Simulation summary

When Ge$_4$Sb$_2$Se$_7$ (#166) is calculated with r2SCAN+rVV10, the formation energy per atom is -0.21 eV per atom.

When In$_3$Ga$_4$AlAs$_8$ (#6) is calculated with GW (G0W0@r2SCAN), the energy at which optical absorption first reaches 10 per micrometre is 2.553 eV, the reflectivity R(λ = 589 nm) is 32.02 %, the refractive index at 589 nm is 3.591, the Im(ñ) at 589 nm is 0.226, the refractive index at 193 nm is 1.655 and the Im(ñ) at 193 nm is 2.885.

We ran MACE-MPA-0 (machine-learned potential) on CoNi$_2$Cu$_2$ (#164) and found that its incompressibility is 179 GPa.

We ran HSE06 on FeCo$_3$ (#187) and found that its theoretical energy band gap is 0.00 eV.

When SnSeTe (#12) (ε$_{biax}$ = +0.5% in the (100) plane) is calculated with PBEsol, the volume per atom is 27.4 A^3/atom.

When FeRu$_4$In$_5$ (#123) is calculated with AM05, the mean density of states in a window of roughly ±0.2 eV centred on E$_F$ is 1.115 states/eV per atom, the spin polarization around the Fermi energy is -27.20 % and the largest on-site spin moment is 2.142 Bohr magnetons.

We ran MACE-MPA-0 (machine-learned potential) on LaScGeN$_2$O$_2$ (#156) and found that its formation energy per atom is -1.76 eV per atom.

When NbCo3Si4 (R3) is calculated with HISS, the mean density of states in a window of roughly ±0.2 eV centred on E$_F$ is 0.243 states/eV per atom.

When InGaNSb (#47) is calculated with HSE06, the theoretical energy band gap is 0.00 eV.

We ran LDA on Mn$_2$Rh$_3$Sb (#164) (ε$_{biax}$ = +3% in the (0001) plane) and found that its net spin moment is 1.56 Bohr magnetons per atom.

We ran r2SCAN on ordered Sn$_{0.5}$Si$_{4.5}$C (#156) and found that its mean density of states in a window of roughly ±0.4 eV centred on E$_F$ is 0.122 states/eV per atom.

When Ru$_2$CoNiAl$_4$ (#123) is calculated with MACE-MPA-0 (machine-learned potential), the G$_H$ is 107.8 GPa, the E$_{Hill}$ is 269.5 GPa, the c$_{11}$ is 336.4 GPa, the c$_{12}$ is 97.31 GPa, the c$_{13}$ is 106.7 GPa and the c$_{33}$ is 321.8 GPa.

We ran HSE06 on Sc4In3Se (Cmmm) (on the lattice of Sc4In3Te) and found that its mean density of states in a window of roughly ±0.2 eV centred on E$_F$ is 0.559 states/eV per atom.

We ran PBEsol on MnCoSi$_2$ (#4) and found that its theoretical energy band gap is 0.00 eV.

When ordered ZnS$_{0.5}$Te$_{0.5}$ (#160) is calculated with r2SCAN, the formation energy per atom is -0.69 eV per atom.

When V$_7$Ni (#229) is calculated with PET-OMat-S (machine-learned potential), the volume per atom is 13.1 A^3/atom.

We ran r2SCAN on Ti$_6$Al$_3$C$_2$N (#182) (ε$_{biax}$ = +1.5% in the (0001) plane) and found that its volume per atom is 13.9 A^3/atom.

We ran HSE06 on In$_2$Al$_2$P$_3$Sb (#8) (in the unit cell of Ga$_2$Al$_2$P$_3$Sb) and found that its mean nearest-neighbour (NN) spacing is 2.379 Å and its ⟨d⟩ from the In site to its 4 NNs is 2.553 Å.

We ran r2SCAN on CdNb$_2$O$_6$ (#60) (remark: doubtful) and found that its m$_e$* is 4.01 m_e.

We ran WC on cubic perovskite TlMnF$_3$ and found that its net spin moment is 0.00 Bohr magnetons per atom.

We ran HSE06 on LiLuNiPb (F-43m) (+1% biaxial strain in the (001) plane) and found that its theoretical energy band gap is 0.34 eV.

When TaMoIr2Co4 (Cmmm) (+0.75% uniaxial strain along [001]) is calculated with PET-OMat-S (machine-learned potential), the strain energy is 0.562 meV atom⁻¹ and the uniaxial stress (tension positive) is 1.866 GPa.

We ran mTASK on Mo3GaC2 (P63/mmc) (on the lattice of V3GaC2) and found that its mean density of states in a window of roughly ±0.4 eV centred on E$_F$ is 0.581 states/eV per atom.

When Ca2TeCl2 (P-3m1) is calculated with HSE06+D3(BJ), the formation energy per atom is -2.35 eV per atom.

We ran TASK on ordered Sr$_{0.25}$Ca$_{0.75}$Po (#221) and found that its directional harmonic mean hole mass ⟨1/m$_h$*⟩⁻¹ is 0.335 m_e.

We ran r2SCAN on La$_3$Pd$_2$ (#139) (remark: doubtful: it relaxed to a cell whose proportions differ from the given one's by over 8%) and found that its formation energy per atom is -0.61 eV per atom.

We ran r2SCAN on Ca$_4$As$_2$ClI (#166) (R$\bar{3}$m ordering, 20% unlike pairs) and found that its theoretical energy band gap is 1.63 eV.

We ran optB88-vdW on PtTa$_2$S$_2$Se$_4$ (#156) (in the unit cell of HfTa$_2$S$_2$Se$_4$) and found that its mean density of states in a window of roughly ±0.2 eV centred on E$_F$ is 0.777 states/eV per atom.

We ran PET-OMat-S (machine-learned potential) on UIr$_3$B$_2$ (#191) (+1.5% [0001] uniaxial strain) and found that its lowest zone-center optical phonon frequency (negative if imaginary) is 57.52 cm^-1.

We ran MACE-MPA-0 (machine-learned potential) on PdCu$_4$In (#216) and found that its formation energy per atom is -0.09 eV per atom.

We ran rev-vdW-DF2 on Ga7PAs6 (R3m) and found that its m$_e$* is 0.03 m_e.

We ran MACE-MPA-0 (machine-learned potential) on NiGaO3 (P63/mmc) and found that its volume per atom is 10.5 A^3/atom.